formula, space group, system, functional, 100 × F_cubic/F_harmonic at classical thermal displacements, 4ph percentage of the scattering rate of heat-carrying modes, percentage of lattice thermal conductivity from wave-like tunnelling
CrIr3, No. 221, 300 K, r2SCAN, 14, 12, 1
YOS, No. 64, 600 K, r2SCAN, 22, 11, 13
LaOSe, No. 64, 600 K, r2SCAN, 24, 15, 20
CsTmZnTe3, Cmcm, at 300 K, r2SCAN+rVV10, 22, 11, 6
AgCoO2, No. 194, 300 K, r2SCAN+U, 13, 8, 2
Ba2CuZnO2Se2, P3m1, at 300 K, r2SCAN, 25, 10, 4
Cu2Al3, No. 164, 600 K, r2SCAN, 27, 14, 7
Fe2Co3Ge, P-3m1, at 600 K, r2SCAN, 19, 25, 3
PdSiSe3, No. 12, 600 K, r2SCAN+rVV10, 23, 21, 2
AgIn3P2Te2, No. 115, 300 K, r2SCAN+rVV10, 20, 30, 4
half-Heusler YPdBi, No. 216, 600 K, r2SCAN, 24, 10, 2
ZnRh2Se4, Fd-3m, at 300 K, r2SCAN, 15, 4, 2
Ni4Ta2O9, No. 165, 600 K, r2SCAN+U, 23, 8, 16
Y2ScN3, No. 164, 600 K, r2SCAN, 15, 16, 11
Sr2LaSbO6, No. 14, 300 K, r2SCAN, 15, 12, 18
Ba2Bi2O7, No. 74, 300 K, r2SCAN, 17, 11, 15
Cu2Cr3TiS8, R-3m, at 300 K, r2SCAN, 19, 10, 3
Ba2YAlS5, No. 36, 600 K, r2SCAN+rVV10, 27, 12, 12
Ba2ScAlSe5, Cmc21, at 300 K, r2SCAN+rVV10, 19, 7, 7
Co2GeO4, R-3m, at 600 K, r2SCAN+U, 23, 8, 7
Ag2Ta4O11, No. 167, 300 K, r2SCAN, 14, 24, 50
Ba4FeTi2O10, No. 64, 600 K, r2SCAN+U, 21, 19, 48
rock-salt ZnO, Fm-3m, at 300 K, r2SCAN, 18, 19, 4
ZnGaAlTeSe3, No. 1, 300 K, r2SCAN+rVV10, 18, 8, 1